DFT results

RhCo3Ni2Pt6 in I4/mmm
functional: DFT-LDA
remark: doubtful: it includes the strain energy of another functional's geometry
heat of formation: 0.0 eV/atom

MgSnPAs in I212121
functional: TPSS
heat of formation: -0.4 eV/atom

Ta2NbSnSe8 in Pmm2
functional: PET-OMat-S (machine-learned potential)
remark: doubtful: it includes the strain energy of another functional's geometry
heat of formation: -0.6 eV/atom

In3Ga2NAs4 in Cm
functional: GGA-PBEsol
heat of formation: -0.2 eV/atom